Simulation summary

α-cristobalite SiO2(101) surface with 4.9 single silanol groups/nm², reaction O-H* + Ge(OEt)4 → O-Ge(OEt)3* + EtOH (first ligand exchange), 1.63 nm² cell
functional: rev-vdW-DF2//r²SCAN+rVV10
remark: r2SCAN+rVV10 missed its lab check on barriers
transition-state energy above the adsorbed reactants: 0.80 eV
transition-state energy relative to the separated reactants: -0.45 eV